Computed values

With PBEsol, we obtain for Co1 Ge1 Si1 Zr1 (Pm, monoclinic) a ρ$_{calc}$ of 6.881 g/cm^3, a mean nearest-neighbor separation of 2.422 Å, a lattice constant a of 5.991 Å, a b-axis length of 2.966 Å, a c-axis lattice parameter of 6.815 Å and a cell angle beta (conventional cell) of 90.91 deg.

Calculations on YHg (Pm-3m) with PBEsol yield a ρ$_{calc}$ of 9.755 g/cm^3, a mean nearest-neighbor separation of 3.175 Å, a lattice constant a of 3.666 Å and an average nearest-neighbor distance at the 8-coordinate Hg site of 3.175 Å. Experiment gives it a = 3.682 Å (CsCl type, 298 K).